## orthorhombic Al2O5Si in Cmcm, no. 63
hybrid DFT (HSE06) results
magnetic moment: 0.0 μB/atom